{"compound": "C1 Se2", "space_group": "P4₂/mnm, #136", "system": "at 4 GPa", "method": "rVV10", "me* [mₑ]": 0.54}
{"compound": "In1 La1 O4 Rb2", "space_group": "P2/m, #10", "method": "DFT-PBEsol", "me* [mₑ]": 0.31}
{"compound": "ordered Hf₀.₁₂₅Ti₀.₈₇₅O₂", "space_group": "P1, #1", "method": "DFT-r2SCAN", "me* [mₑ]": 1.55}
{"compound": "MgCd2Hg2S5", "space_group": "R3m", "method": "DFT-r2SCAN", "me* [mₑ]": 0.11}
{"compound": "C₃₈H₄₀Cl₆N₆O₂S₂", "space_group": "P1̄, #2", "system": "at 0.5 GPa", "method": "rVV10", "remark": "doubtful", "me* [mₑ]": 1.05}
{"compound": "C₁₆H₁₀HgN₄O₂", "space_group": "P1̄, #2", "system": "at 3 GPa", "method": "rVV10", "me* [mₑ]": 0.69}
{"compound": "LiZnCdGaSe4", "space_group": "I-4", "system": "+1.5% biaxial strain in the (110) plane", "method": "DFT-PBEsol", "me* [mₑ]": 0.14}
{"compound": "Br1 I2", "space_group": "C2, #5", "system": "uniaxial [100] strain of +1%", "method": "rev-vdW-DF2", "me* [mₑ]": 0.69}
{"compound": "Ca1 O3 Pd1", "space_group": "P6₃mc, #186", "method": "DFT-HSE06", "remark": "doubtful", "me* [mₑ]": 2.89}
{"compound": "Bi1 Ga1 Ir2 Nb2", "space_group": "I4̄2d, #122", "method": "HSE12s", "me* [mₑ]": 0.29}
{"compound": "C16H4Br4N4", "space_group": "P-1", "system": "+2.4% biaxial strain in the (100) plane", "method": "rVV10", "remark": "doubtful", "me* [mₑ]": 2.86}
{"compound": "W4SeTe7", "space_group": "Pm", "method": "r2SCAN+rVV10", "me* [mₑ]": 0.62}
{"compound": "Li2BaSiO4", "space_group": "I-42m", "system": "-1% biaxial strain in the (100) plane", "method": "TASK", "remark": "doubtful", "me* [mₑ]": 1.41}
{"compound": "As1 Bi1 Se3", "space_group": "P2₁/m, #11", "method": "AM05", "remark": "doubtful", "me* [mₑ]": 0.13}
{"compound": "Ga6Al2Se5S3", "space_group": "P3m1", "system": "+3% biaxial strain in the (0001) plane, other dimensions held", "method": "rev-vdW-DF2", "me* [mₑ]": 0.13}
{"compound": "As1 I1 Sr2", "space_group": "R3̄m, #166", "method": "DFT-r2SCAN", "me* [mₑ]": 0.43}